formula, symmetry, system, functional, remark, result
gaseous GaMe2(NH2), -, name: amidodimethylgallium, ωB97M-V//ωB97X-D3(BJ), the ion is at best metastable, excess-electron orbital RMS radius (optimised anion) 2.6 Å
amorphous indium zinc oxide with an atomic In:Zn ratio of 1:2, -, "O atom (bonded to 1 In and 3 Zn; 3.02 Å from the defect) at interstitial H (charge -1; as H on metal; nearest metals Zn at 1.6 Å, In at 2.0 Å, Zn at 2.3 Å, Zn at 2.8 Å and In at 3.3 Å)", r²SCAN, "not checked against measurements; a learned potential made the glass; usually not the lowest form at this charge; without the cell's charged background, about 0.2 eV higher per unit of positive charge; with the core hole its sign may differ", "ΔE_B(O 1s, initial state) with respect to the pristine-film O average -0.28 eV; defect-induced initial-state shift in the O 1s binding energy of the same atom -0.07 eV"
an O vacancy with added 2 Cl near the interface of amorphous Al2O3 on amorphous InGaZnO4, -, 0.6 Å into the amorphous Al2O3 from interface 1, HSE, one site in one model; this method missed its lab check, "isotropic O-17 hyperfine coupling constant of the atom with the largest spin density, charge state +1 -79.3 MHz"
free-standing (001) slab of polar orthorhombic (Pca21) HfO2 with 4 cation layers, -, "polar along c, each face carrying 2 H2O per 26 Å² cell, with 1 H⁺ fewer on the positive face and 1 more on the negative face", HSE06 on r2SCAN+rVV10 geometries, "not checked against measurements; rough, as the bare film leaves this phase", H2O uptake energy per cell with respect to the clean slab (negative values favor uptake) -5.024 eV
Yb substituting for Li at a (11-20)-oriented 180° domain wall in R3c LiNbO3, -, "Y wall, q = +2, defect at rhombohedral fractional coordinates (0.25, 0.25, 0.25) of the non-polar parent, wall area per defect 82 Å²", PBEsol on r2SCAN+rVV10 geometries, "not checked against measurements; uncorrected for its images' field, which can attract the wall", "easier-direction activation barrier for a domain-wall step across the defect 0.177 eV; domain-wall step barrier through the defect, harder direction 0.182 eV; highest overall energy barrier for domain-wall motion past the defect in the easier direction 0.261 eV; overall barrier to wall passage through the defect, higher-barrier direction 0.272 eV"
indium gallium zinc oxide, P2/m, "gallium-on-zinc antisite defect paired with an oxygen-site vacancy (GaZn–VO), cations ordered, O site, first shell of 3 In + 1 Zn with mean distance 2.12 Å, m_tot = 1 μB at q = +2 and 0 μB at q = +1, metastable (not lowest-energy) state at q = +1", r²SCAN, one charge is never the lowest (negative U); the pair isn't bound at some charges; such values missed their lab check, "relaxation energy in charge state +2, from the equilibrium geometry of charge state +1 1.35 eV"
"dissociative attachment of a free electron to GeF2I2 (gas phase, products GeFI2⁻ and F)", -, -, PBE0-D3(BJ)//ωB97X-D3(BJ), not checked against measurements, thermochemical threshold E_th(0 K) 1.07 eV
gaseous InF2(OH)⁻, -, "doublet, anion of: difluoro(hydroxo)indium", ωB97X-D3(BJ), -, distance from central In to ligand F 2.032 Å; distance between the indium and oxygen atoms 2.063 Å; θ_F-In-F 107 degrees; smallest F–In–O bond angle 102 degrees; maximum F–In–O valence angle 109 degrees